DFT results

[DFT-r2SCAN] Sr2Pd4CuSi3 (P-4m2): a-axis lattice constant = 4.315 angstrom, length of lattice vector c = 9.926 angstrom
[DFT-PBEsol] MgZrNi2, (110)-oriented film, about 9 Å thick: a-axis lattice constant = 4.364 angstrom, lattice constant b = 6.172 angstrom, avg. NN distance rNN = 2.561 angstrom, vertical height h between the lowest and highest atoms = 6.862 angstrom
[DFT-r2SCAN] β-W-type Nb3In, Re substitutional on Nb, 1 in 24: a-axis lattice constant = 5.292 angstrom, doped-site bond distance d_avg, averaged over the 14 nearest neighbours = 3.043 angstrom, ΔV/V (per-atom volumes) = -0.820 %
[DFT-r2SCAN] ScNi2Pt2Au (Imm2): a-axis lattice constant = 4.863 angstrom, lattice constant b = 5.288 angstrom, length of lattice vector c = 6.972 angstrom, density ρ = 13.88 g/cm³, avg. NN distance rNN = 2.593 angstrom, mean Au–neighbor distance (16 nearest neighbors) = 2.981 angstrom
[DFT-r2SCAN] Ta2AlC MAX phase (P63/mmc), Sb substituting for Al, 1 in 8: a-axis lattice constant = 3.095 angstrom, length of lattice vector c = 13.91 angstrom, doped-site bond distance d_avg, averaged over the 12 nearest neighbours = 2.987 angstrom, ΔV/V (per-atom volumes) = 0.978 %
[DFT-HSE06] CaSnO3 (Pnma): a-axis lattice constant = 5.674 angstrom, lattice constant b = 7.888 angstrom, length of lattice vector c = 5.510 angstrom; vs experiment: a = 3.92 Å (perovskite, cubic or pseudocubic cell, on the paper's own axes)
[DFT-r2SCAN] ZnIn2SnO6 (R3), Bi substituting for Sn, 1 in 7: a-axis lattice constant = 5.418 angstrom, length of lattice vector c = 14.37 angstrom, doped-site bond distance d_avg, averaged over the 6 nearest neighbours = 2.220 angstrom, ΔV/V (per-atom volumes) = 1.007 %
[DFT-PBEsol] PtAg3Zn4, (110)-oriented film, about 8 Å thick: a-axis lattice constant = 4.086 angstrom, lattice constant b = 14.24 angstrom, avg. NN distance rNN = 2.646 angstrom, vertical height h between the lowest and highest atoms = 6.407 angstrom
[DFT-PBEsol] ScCu9Ga2 (R-3m), In substituting for Ga, 1 in 8: a-axis lattice constant = 4.832 angstrom, length of lattice vector c = 23.57 angstrom, doped-site bond distance d_avg, averaged over the 16 nearest neighbours = 2.919 angstrom, ΔV/V (per-atom volumes) = 0.746 %
[DFT-r2SCAN] La2Ru2CGe2 (C2/m), Ca substitutional on La, 1 in 8: a-axis lattice constant = 11.39 angstrom, lattice constant b = 4.203 angstrom, length of lattice vector c = 7.256 angstrom, doped-site bond distance d_avg, averaged over the 2 nearest neighbours = 2.753 angstrom, ΔV/V (per-atom volumes) = -0.774 %
[DFT-r2SCAN] Ca4MgAg (P4/mmm), In substitutional on Mg, 11.1% In: a-axis lattice constant = 3.787 angstrom, length of lattice vector c = 13.73 angstrom, doped-site bond distance d_avg, averaged over the 12 nearest neighbours = 3.514 angstrom, ΔV/V (per-atom volumes) = -0.422 %
[r²SCAN+D3(BJ)] ZrSn4S7Se3 (P3m1), P substitutional on Se (site 1 of 3), 1 in 9: a-axis lattice constant = 3.693 angstrom, length of lattice vector c = 30.16 angstrom, doped-site bond distance d_avg, averaged over the 3 nearest neighbours = 2.614 angstrom, ΔV/V (per-atom volumes) = -0.364 %
[DFT-r2SCAN] Sc5FeZn4 (P4/mmm), Al substituting for Zn (next to 8 Sc and 6 Zn), 1 in 16: a-axis lattice constant = 3.263 angstrom, length of lattice vector c = 16.70 angstrom, doped-site bond distance d_avg, averaged over the 14 nearest neighbours = 3.079 angstrom, ΔV/V (per-atom volumes) = 0.288 %
[DFT-r2SCAN] CdZn2S3 (R3m), Hg substitutional on Zn (site 1 of 2), 1 in 8: a-axis lattice constant = 3.942 angstrom, length of lattice vector c = 29.33 angstrom, doped-site bond distance d_avg, averaged over the 4 nearest neighbours = 2.536 angstrom, ΔV/V (per-atom volumes) = 2.413 %
[DFT-r2SCAN] Mo2CrIr5 (Amm2): a-axis lattice constant = 4.348 angstrom, lattice constant b = 5.452 angstrom, length of lattice vector c = 9.527 angstrom
[DFT-HSE06] MnTe (F-43m): a-axis lattice constant = 6.419 angstrom, density ρ = 4.584 g/cm³, avg. NN distance rNN = 2.780 angstrom, mean Mn–neighbor distance (4 nearest neighbors) = 2.780 angstrom; vs experiment: a = 6.338 Å (α, zinc blende, 298 K); MnTe (hexagonal, P63/mmc): density 6 g/cm³ (298 K)